First-principles data

Mg3ZrNi8Ga3Ge (space group Pm-3m); a learned potential, Reuss's bound at 300 K, on a structure that the potential relaxed and DFT didn't; Reuss bulk modulus at 300 K from a machine-learning interatomic potential: 129.0 GPa
MgAs4 (space group P21/c); a learned potential, Reuss's bound at 300 K, on a structure that the potential relaxed and DFT didn't; Reuss bulk modulus at 300 K from a machine-learning interatomic potential: 51.4 GPa
Li3MgNiO2F3 (space group I4mm); a learned potential, Reuss's bound at 300 K, on a structure that the potential relaxed and DFT didn't; Reuss bulk modulus at 300 K from a machine-learning interatomic potential: 105.0 GPa
BN (space group Amm2); a learned potential, Reuss's bound at 300 K, on a structure that the potential relaxed and DFT didn't; Reuss bulk modulus at 300 K from a machine-learning interatomic potential: 241.8 GPa; vs experiment: BN (4-coordinate): bulk modulus 369 GPa
NiS (space group Pm-3m); a learned potential, Reuss's bound at 300 K, on a structure that the potential relaxed and DFT didn't; Reuss bulk modulus at 300 K from a machine-learning interatomic potential: 99.5 GPa; vs experiment: NiS (phase not stated): bulk modulus 156 GPa